Calculated properties

formula & space group & theory & DOS(E$_{F}$) [per eV per atom] \\
\hline
Fr$_{2}$Au$_{2}$Tl & C2/c, No. 15 & r2SCAN & 0.33 \\
CrRuIr$_{2}$ & Pmm2, No. 25 & r2SCAN & 0.55 \\
La$_{2}$Pt$_{3}$Si$_{5}$ & Ibam, No. 72 & r2SCAN & 0.27 \\
Y$_{6}$Rh$_{5}$Pd & Cmmm, No. 65 & r2SCAN & 0.49 \\
ordered HfRhCuIn$_{0.5}$Al$_{0.5}$ & P$\bar{4}$m2, No. 115 & r2SCAN & 0.55 \\
CuMgRhO4 & Imma & r2SCAN+U & 0.26 \\
VFeIrAl & F$\bar{4}$3m, No. 216 & r2SCAN & 0.38 \\
Mg2PtBi & P4/mmm & r2SCAN & 0.37 \\
Rh$_{3}$PtGe$_{4}$ & Pm, No. 6 & r2SCAN & 0.27 \\
Ta$_{6}$Rh$_{5}$Pt & Immm, No. 71 & r2SCAN & 0.67 \\
Sc2TiAl9 & P4/mmm & r2SCAN & 0.30 \\
NdRu2Ge2 & I4/mmm & r2SCAN & 0.41 \\